DFT-HSE06 gives bismuth on the selenium site (site 2 of 2) in trigonal Pb3SSeTe (space group P3m1) (1 in 6) (remark: doubtful) a net spin magnetic moment per cell of 0.500 μ_B and a maximum spin magnetic moment on a single atom of 0.060 μ_B.

SCAN gives yttrium on the barium site (8-fold site) in tetragonal Ba2Sc2O5 (space group P4/mmm) (1 in 8) (remark: doubtful) a net spin magnetic moment per cell of 0.185 μ_B and a maximum spin magnetic moment on a single atom of 0.008 μ_B.

DFT-PBEsol gives a neutral vacancy on the nickel sublattice (site 2 of 2) in rhombohedral CsNiF3 (space group R3m) (30-atom cell) (remark: doubtful: the moment doesn't fit the electron count, so bands are partly filled on this k-mesh) a net spin magnetic moment per cell of 3.723 μ_B and a maximum spin magnetic moment on a single atom of 1.895 μ_B.

TASK predicts that a neutral zinc antisite on the bismuth site (site 1 of 2) in rhombohedral ZnBi2MnO6 (space group R3) (30-atom cell) has a net spin magnetic moment per cell of 8.002 μ_B and a maximum spin magnetic moment on a single atom of 3.143 μ_B.

DFT (LDA) gives chlorine on the nitrogen site in zinc-blende GaN (1 in 16) (remark: doubtful) a net spin magnetic moment per cell of 0.000 μ_B.

BLYP+U gives gold on the magnesium site in orthorhombic Ca3MgO4 (space group Pmmm) (1 in 4) a net spin magnetic moment per cell of 0.999 μ_B and a maximum spin magnetic moment on a single atom of 0.435 μ_B.

DFT-r2SCAN predicts that germanium on the bismuth site (site 1 of 2) in triclinic Bi4V2O11 (space group P-1) (1 in 8) has a net spin magnetic moment per cell of 1 μ_B and a maximum spin magnetic moment on a single atom of 0.670 μ_B.

DFT-PBEsol gives a neutral native francium interstitial in cubic Fr2ScInCl6 (space group Fm-3m) (30-atom cell) (remark: doubtful: the moment doesn't fit the electron count, so bands are partly filled on this k-mesh) a net spin magnetic moment per cell of 0.557 μ_B and a maximum spin magnetic moment on a single atom of 0.148 μ_B.